Within r²SCAN, a (010)-oriented orthorhombic AlLa₃O₆ surface (Cmc2₁) (top layer 2 O, then O) is found to have a surface energy of 1.33 J/m2. Within r²SCAN, a (101)-oriented tetragonal Al₂Ho₃ surface (P4₂/mnm) (top layer Ho, then Al) is found to have a surface energy of 1.13 J/m2.